Calculated properties

According to MACE-MPA-0 (machine-learned potential), rhombohedral CuCrS2(11-20) surface (R3m, #160) (3.5-Å-thick slab) has a surface energy of 0.40 J/m².

At the MEAM (force field) level, hexagonal CoPd(10-10) surface (P6_3/mmc, #194) (9.2-Å-thick slab) shows a surface energy of 1.87 J/m².

According to RPBE, the (0001) surface of MoGaSi (P3212) (6.6 Å film) (remark: doubtful: it includes the strain energy of another functional's geometry) has a surface energy of 1.78 J/m².

According to EAM (force field), β1-Cu3Al(1 1 0) surface (4.1-Å-thick slab) has a surface energy of 1.31 J/m².